Crystal & Symmetry & Method & Incompressibility [GPa] \\
\hline
PtAu$_{3}$Pd$_{3}$Al & C2/c & r2SCAN & 181 \\